[one-shot HSE06 on r2SCAN+rVV10 orbitals and geometries] a free-standing (111) film of 5 cation layers cut from polar orthorhombic (Pca21) Hf0.5Zr0.5O2, polar axis c, Hf and Zr in alternate planes, with 4 × (O replaced by 2 F) on each face per 45 Å² cell (remark: not checked against measurements; the k-mesh can miss a band edge): ionization potential (IP) on the positive-polarization side = 9.47 eV, ionization potential of the negatively polarized surface = 10.16 eV, electron affinity χ of the positively poled surface = 4.04 eV, E_ea (negatively polarised face) = 4.73 eV, calculated energy gap (counting any surface states) = 5.44 eV
[harmonic transition-state theory on rev-vdW-DF2] reaction Rh(acac)(CO)2* → Rh(acac)(CO)* + CO* on Rh(111) precovered with 10.2 O per nm², 1.57 nm² cell, acac: acetylacetonate (remark: this method missed its lab check on clean surfaces' barriers; any barrier to entering the layer is left out; DFT didn't follow the whole path; may be too fast, as any rise to the separated fragments isn't counted): decadic logarithm of the reactive sticking coefficient at 300 °C in the absence of blocking by the layer = -0.1
[r2SCAN+rVV10//rev-vdW-DF2] SiCl₃N(C(CH₃)(NCH₃))(CH₃)(ads) on Ni₂Si(100) with Ni surface termination (δ phase, axis convention b < a < c) (remark: the same calculation in rev-vdW-DF2 missed its lab check on binding energies; a lower, chelated state may have been missed; some starts fell apart, so it may be short-lived): adsorption free energy in the harmonic approximation at 200 °C and 10 Pa = -0.19 eV, adsorption free energy in the harmonic approximation at 300 °C and 10 Pa = 0.12 eV, adsorption free energy in the harmonic approximation at 400 °C and 10 Pa = 0.43 eV
[detailed balance with unit sticking on rev-vdW-DF2] MoO2Br adsorbed on Mo(110) (remark: this method missed its lab check on binding energies; some starts fell apart, so it may be short-lived): log10(k_d/s⁻¹) for desorption at 200 °C = -40.3, log10(k_d/s⁻¹) for desorption at 300 °C = -30.0, log10(k_d/s⁻¹) for desorption at 400 °C = -22.8
[DD-RSH-CAM] alpha-GeTe (R3m), F on Te's site: nearest-neighbour F–Ge distance, charge state +1 = 1.81 Å, magnitude of the F displacement from its lattice site for defect charge +1 = 0.86 Å, nearest-neighbour F–Ge distance, charge state -1 = 1.80 Å, magnitude of the F displacement from its lattice site for defect charge -1 = 1.07 Å
[G0W0@r2SCAN + r2SCAN relaxation energies] rutile MgF₂ (P4₂/mnm), arsenic interstitial (remark: a lower state may be missing; an unsure finite-size correction; the host's gap may be too narrow; not converged with the cell's size; not checked against measurements): (+3/+2) CTL above the VBM = 4.96 eV, (+2/+1) CTL above the VBM = 6.33 eV, (-2/-3) CTL above the VBM = 10.57 eV
[HSE06 on r2SCAN geometries (VASP)] Si (Fd-3m), Ga on Si's site at the intrinsic stacking fault on (111), charge 0, with its carrier, as in a heavily doped crystal (remark: not checked against measurements; the cell has little or no gap; may be wrong, to judge by measurements): segregation energy at the site closest to the fault plane (negative = bound) = -0.132 eV
[scalar-relativistic r2SCAN] an isolated pair of neutral F and Cd atoms, lowest electronic state found, spin-unrestricted: N↑ − N↓ at 1.8 Å separation = 1
[B3LYP-D4/C-PCM] second intermediate in the aqueous cleavage of the Si-O bond of SiF3-OSiH3 (a cluster model of SiO2) by F⁻, 3 further explicit waters, etchant at 1 mol/L, associative path; at this point: adduct: length of the Si–O bond to the leaving group = 1.738 Å
[LAK on r2SCAN geometries] Ga₂O₃ with an amorphous structure, Ga atom (bonded to 4 O; 3.26 Å from the defect) at interstitial H (charge +1; as a hydroxyl; nearest metals Ga at 2.4 Å, Ga at 2.5 Å, Ga at 2.8 Å, Ga at 3.3 Å and Ga at 3.3 Å) (remark: such values missed their lab check; a learned potential made the glass; includes a lasting rearrangement of the glass): ⁷¹Ga QCC (C_Q) = -19.6 MHz
[ωB97M-V//ωB97X-D3(BJ)] gaseous GeBr2I, name: dibromoiodogermyl radical (remark: not checked against measurements): vertical IE = 8.81 eV, first adiabatic ionization energy = 7.95 eV, adiabatic electron affinity EA_ad = 3.84 eV
[HSE06-D3(BJ)//r2SCAN+rVV10] amorphous SiO2 with 4.1 OH per nm², reaction O-[C3H9Si]* + AlCl3 → O-AlCl2* + [C3H9Si]Cl at a full inhibitor layer of (dimethylamino)trimethylsilane (bound by SiMe3(NMe2) + H* → SiC3H9* + C2H7N; 2.8 per nm²), less one molecule per cell,, 1.45 nm² cell (remark: not checked against measurements; one patch of a glass that a learned potential made; the slab has a lower form): apparent activation energy relative to the separated reactants = 0.10 eV, reaction barrier from the adsorbed state = 1.64 eV, adsorbed-product state energy with respect to the isolated reactants = -0.63 eV, ΔE_r for non-interacting reactants going to non-interacting products = -0.56 eV
[TASK on r2SCAN geometries] Sn-doped 3C-SiC (F-43m, 7.6×10²⁰ cm⁻³, 1.56% of Si sites substituted), non-SOC calculation, ordered array of neutral impurities, host at its undoped r2SCAN lattice constants (remark: not checked against measurements): conduction band velocity normalized to the undoped band's at the level one electron per dopant would reach (corrected for the dopant array's band folding) = 0.99, spectral weight retained by the unfolded CB at the energy that one electron per dopant would fill it to = 99 %, Sn-projected weight of the conduction band at the E_F expected for one electron per dopant = 1.9 %, pre-doping CB weight on the replaced atom at E_F for 1 e⁻ per dopant = 1.1 %
[HSE06] cation–anion codoped Pca2₁ HfO₂ (La on 3.12% of cation sites, F on 1.56% of anion sites), unstressed, one Hf₃₁LaO₆₃F special quasi-random structure, single-domain, long axis labelled 1, positive 3 along the polarization relative to the fluorite parent phase (remark: not checked against measurements): elastic constant C11 = 366 GPa, elastic constant C22 = 410 GPa, elastic constant C33 = 399 GPa, elastic constant C23 = 133 GPa, elastic constant C13 = 105 GPa, elastic constant C12 = 142 GPa
[r2SCAN+rVV10 on rescaled r2SCAN geometries] RhAl (Pm-3m), O bound to the Al vacancy (remark: not checked against measurements): log₁₀(N_vac/N_host) for a trapped O fraction of 0.5 at T = 100 °C = -5.1, log₁₀(N_vac/N_host) for a trapped O fraction of 0.5 at T = 400 °C = -3.4, log₁₀(N_vac/N_host) for a trapped O fraction of 0.5 at T = 800 °C = -2.6
[RPBE] a fault with a vector of about [0.44 -0.38 0.5], which began as the Ni-rich antiphase boundary on (2 1 0) with displacement vector 1/2[1 -1 1] in CsCl-type NiAl (remark: not checked against measurements; it slid to another displacement vector as it relaxed): E_APB with the Al chemical potential fixed at its elemental value = 1.398 J/m^2
[r²SCAN] InGaZnO₄ (amorphous, low density, 5.53 g/cm³), Zn atom (neighbours O at 1.93, 2.02 and 2.06 Å; H at 1.82 Å; nearest metal Ga at 3.10 Å; 1.82 Å from the defect) at an O vacancy holding one H (charge +1; as H on metal; the missing O was bonded to 1 In, 1 Ga and 1 Zn; nearest metals Zn at 1.9 Å, In at 2.1 Å, Ga at 2.7 Å, Zn at 3.4 Å and Zn at 3.4 Å) (remark: such values missed their lab check; a learned potential made the glass; includes a lasting rearrangement of the glass): electric quadrupole interaction constant C_Q(⁶⁷Zn) = -20.4 MHz, electric field gradient asymmetry parameter = 0.40
[r2SCAN+rVV10] substrate-free film of 6 cation layers cut parallel to (100) from crystalline GeO₂ of the α-PbO₂ structure type (Pbcn), indices defined for lattice constants 4.3, 5.3, 4.8 Å, nothing adsorbed (remark: not checked against measurements; the k-mesh can miss a band edge): electron affinity (EA) based on the bulk conduction band edge, averaged over the top and bottom surfaces = 6.49 eV
[PBEsol on HSE06 geometries] 4H-SiC, fluorine substitutional on carbon, 4H polytype, charge +2, spin 1/2, on the quasi-cubic site of C, about Cs symmetry, nucleus: Si with 4 C at 1.88 to 1.92 Å, 2.9 Å from the atom with the most spin, mean of 2 alike (remark: this charge is never the stable one): Voronoi atomic spin population ρ = 0.011 electrons
[r²SCAN] amorphous In-Ga-Zn oxide (In:Ga:Zn = 1:3:2), O atom (bonded to 1 Ga and 3 Zn; 3.54 Å from the defect) at an O vacancy holding one H (charge -1; as H on metal; the missing O was bonded to 1 In and 2 Ga; nearest metals Ga at 1.8 Å, Ga at 2.0 Å, Ga at 2.8 Å, In at 3.0 Å and Zn at 3.3 Å) (remark: not checked against measurements; a learned potential made the glass; metals trap two of the electrons, and in HSE06 such forms are almost never as stable as charge +1; includes a lasting rearrangement of the glass; without the cell's charged background, about 0.2 eV higher per unit of positive charge; with the core hole its sign may differ): initial-state O 1s core-level binding energy shift relative to the O average in the defect-free film = 0.36 eV, initial-state contribution to the O 1s binding energy shift, referenced to the same atom with no defect present = -0.23 eV
[r2SCAN-D4/SMD//B3LYP-D4 with 12 explicit outer waters] [Zr(OH)₄(H₂O)₂](aq) + HCO₃⁻(aq) + H⁺(aq) ⇌ [Zr(CO₃)(OH)₂(H₂O)₃](aq) + H₂O, ligand, in any protonation state: carbonate (remark: not checked against measurements, and ωB97M-V/SMD's mean absolute error on binding constants is 1.8 log units): log K at 25 °C = 10.8
[transition-state theory on optB88-vdW//r2SCAN+rVV10] bare W(110) surface, reaction HfCl4 → HfCl3* + Cl* at a full inhibitor layer of butylphosphonic acid (bound by BuPO3H2 → PC4H10O3* + ½ H2; 5.4 per nm²), less one molecule per cell,, 1.48 nm² supercell, gas pressure 10 Pa (remark: not checked against measurements; from a constrained structure, not a true saddle; the inhibitors move aside, over an unknown barrier; the product can fall back, so it assumes a further step that takes 1 s; the reference layer relaxed to a lower form; the top may be a constrained point on the way into the layer; with estimated vibrations): log10 of the net turnover frequency in s⁻¹ at 150 °C, neglecting competing reactions = -10.5, log10 of the net turnover frequency in s⁻¹ at 250 °C, neglecting competing reactions = -11.1, log10 of the net turnover frequency in s⁻¹ at 350 °C, neglecting competing reactions = -11.6
[r²SCAN] interstitial O at the coincidence interface of Si-terminated CoSi2(111) with Ta-terminated WC-type TaN(0001), most stable interstitial site, one solute atom per 0.86 nm², matched at 7:12 surface cells, rotated by 10.9°, TaN strained by -2.2% and -2.2% (remark: not checked against measurements; an idealized interface, with no sites tried inside the TaN): segregation energy referenced to an interstitial site in bulk CoSi₂ (negative values favor segregation) = -1.56 eV
[HSE06 ΔSCF on r2SCAN+rVV10 geometries] gaseous tetramethoxotin (Sn(OMe)4), Sn atom (bonded to 4 O), free gas-phase molecule (remark: its calibration, in a metal, may not carry over): Sn 3d5/2 XPS binding energy on the vacuum scale with single-line experimental calibration = 493.01 eV